Computed values

amorphous InGaZnO_x (In/Ga/Zn molar ratio 3/1/1), H atom (of a hydroxyl; nearest O at 0.986 and 1.82 Å; its O has In at 2.17 Å (which has 6 O), In at 2.23 Å (5 O)) at interstitial H (charge -1; as a hydroxyl; nearest metals In at 2.7 Å, In at 2.7 Å, In at 2.7 Å, In at 2.8 Å and Ga at 3.1 Å) by HSE06 on r²SCAN geometries (remark: such values missed their lab check, which had only other elements; a learned potential made the glass; metals trap two of the electrons, and in HSE06 such forms are almost never as stable as charge +1; includes a lasting rearrangement of the glass) -> nuclear quadrupole coupling constant C_Q of ²H 0.230 MHz, electric field gradient asymmetry parameter 0.09
RhF4 on Al/Rh-terminated RhAl(110) with 7.9 preadsorbed C atoms/nm², surface cell area 1.01 nm² by rev-vdW-DF2 (remark: the surface itself rearranges; the layer rearranges into a lower form than its reference; the layer has a lower arrangement that the search missed; may include a further rebuilding of the surface; the layer is metastable) -> minimum adsorbate–surface Rh–Al distance 2.88 angstrom, minimum Rh(ads)-Rh(surf) bond distance 2.88 angstrom, minimum adsorbate–surface F–Al distance 1.74 angstrom, length of the longest Rh-F bond within the adsorbed species 2.12 angstrom
2H-AlN, Y_Al-Hf_Al complex, charge +1, atom: N with 2 Al at 1.88 Å, 1 Hf at 2.02 Å and 1 Y at 2.19 Å, 2.0 Å from the defect by r2SCAN -> ground-state q_Bader(N) -2.05 e, N Bader charge variation ΔQ with respect to the perfect lattice 0.35 e
2H-phase WS2 (P63/mmc) with 4.17% Hf-for-W substitution (dopant concentration 7.7×10²⁰ cm⁻³), bulk layered compound, periodic impurities in the neutral charge state, lattice vectors from r2SCAN+rVV10 before doping, SOC off by HSE06 on r²SCAN+rVV10 geometries (remark: not checked against measurements; the valence band edge is ill-defined) -> energy of the lowest VBM-derived level in the doped crystal relative to the undoped VBM -0.708 eV, spectral weight (SW) of the lowest of the levels split from the top of the valence band 15 %, energy shift upon doping of the second-lowest component of the split valence band maximum 0.268 eV, share of the valence-band-edge spectral weight in the second-lowest split level 83 %
tetragonal rutile SnO2, Ag_Sn center, N↑ − N↓ equivalent to 1 μB at q = 0 and 2 μB at q = -1 by HSE06 (remark: such energies were too low in their lab check) -> vertical photoluminescence energy for electron capture at charge 0 0.54 eV, E_opt (vertical), electron photoionization to the conduction band from charge -1 2.23 eV, vertical photoluminescence energy for hole capture at charge -1 0.63 eV, vertical photoionisation energy for hole release from charge state 0 2.32 eV
CH3CH2I(ads) → CH3CHI(ads) + H(ads) on Ru(0001) at a Cl precoverage of 5.9 nm⁻², surface cell area 1.02 nm² by harmonic transition-state theory on r²SCAN+rVV10//rev-vdW-DF2 (remark: the same calculation in rev-vdW-DF2 missed its lab check on clean surfaces' barriers; the barrier may be too high, as the path starts above the reactants' lowest state; any barrier to entering the layer is left out) -> log10 of the reactive sticking coefficient at 300 °C, neglecting site blocking by the layer -0.5
(10-10)-oriented GaN whose outermost Ga atoms each carry one NH2 and whose outermost N atoms each carry one H, surface Ga atom (bonded to 3 N, and to O of the adsorbate; 1.9 Å below the adsorbate-free surface's top heavy atom) beside reacted O3 (split into H2NO (with NH2 from the slab, with no bond to the surface) and O2 (on Ga)), coverage = 1.01/nm2 by r²SCAN+rVV10 (remark: other products may be lower) -> smallest bond length d(Ga–N) 1.92 angstrom, maximum bond distance r_max(Ga–N) 1.93 angstrom, Ga–O bond length to the adsorbate 1.88 angstrom
Zn4SeS3 in P-43m, C on S's site, an ordered alloy by HSE06 -> shortest C–S separation, defect charge +3 1.77 angstrom, C displacement from the ideal lattice site, charge state +3 2.33 angstrom, shortest C–S separation, defect charge +2 1.71 angstrom, C displacement from the ideal lattice site, charge state +2 1.22 angstrom, shortest C–S separation, defect charge +1 1.79 angstrom, C displacement from the ideal lattice site, charge state +1 1.19 angstrom
vitreous ZnSnO3, reaction Zn-O + NH3 → Zn-NH2 + H-O of one molecule with one Zn-O bond, single representative site, bond length 2.1 Å, nearest neighbors 6 O for the attacked Zn and 3 Zn and 1 Sn for the leaving O, whose other bonds lie at 89°, 107° and 148° to the breaking bond by transition-state theory on r²SCAN+rVV10 (remark: not checked against measurements; a learned potential made the glass; other bonds change too; includes the molecule's move from another atom, where it may react more easily; no tunnelling or back reaction) -> log10 of the pre-exponential factor in s⁻¹ at 25 °C, including the zero-point contribution 15.0, log10 of the pre-exponential factor in s⁻¹ at 400 °C, including the zero-point contribution 13.8, log10 of the pre-exponential factor in s⁻¹ at 900 °C, including the zero-point contribution 13.5
the reaction SiH2I2* → SiHI2* + H* on Si-terminated PtSi(011) (axes b < a < c) precovered with 6.3 Cl per nm², 1.58 nm² cell by rev-vdW-DF2 (remark: the surface itself rearranges) -> Si-H bond length in the transition state (breaking bond) 1.77 angstrom, abs(ν_imag) at the TS, rigid slab 34 cm^-1, net Bader charge of the adsorbate at the transition state 0.33 e, change in forward activation energy on including zero-point energy -0.06 eV
amorphous InGaZnO_x (In/Ga/Zn molar ratio 2/1/1), O atom (bonded to 2 Ga and 2 Zn; 2.82 Å from the defect) at an O vacancy with one H 3.1 Å away (charge -1; as H on metal; the missing O was bonded to 1 Ga and 2 Zn; the metals nearest to the vacant site are Zn at 1.6 Å, Ga at 1.6 Å, Zn at 2.2 Å, Zn at 2.6 Å and In at 3.3 Å) by LAK on r²SCAN geometries (remark: such values missed their lab check; a learned potential made the glass; the structure isn't a minimum in HSE06; it may ionize in a larger cell; metals trap two of the electrons, and in HSE06 such forms are almost never as stable as charge +1) -> oxygen-17 quadrupolar coupling C_Q 1.86 MHz
gaseous Mo(vtms)(CO)5, name: pentacarbonyl(vinyltrimethylsilane)molybdenum by G0W0@ωB97X-D3(BJ)//ωB97X-D3(BJ) (remark: not checked against measurements) -> vertical ionization energy from occupied level 19 (counted from the HOMO, degenerate levels as one) 18.5 eV, vertical ionization energy from occupied level 20 (counted from the HOMO, degenerate levels as one) 19.0 eV, vertical ionization energy from occupied level 21 (counted from the HOMO, degenerate levels as one) 19.4 eV, vertical ionization energy from occupied level 22 (counted from the HOMO, degenerate levels as one) 22.2 eV, vertical ionization energy from occupied level 23 (counted from the HOMO, degenerate levels as one) 23.1 eV, vertical ionization energy from occupied level 24 (counted from the HOMO, degenerate levels as one) 24.3 eV